Calculated properties

## Pt2Ni3 [I4/mmm], Ga substituting for Pt, 1 in 10
PBEsol results
density of states within about 0.4 eV of the Fermi level: 1.472 states/eV per atom
spin polarisation near the Fermi level: -42.19 %
net spin moment of the cell: 10.57 μB
largest spin moment on one atom: 0.686 μB

## Cu3PtZn [C2/c]
HSE06 results
density of states within about 0.4 eV of the Fermi level: 0.244 states/eV per atom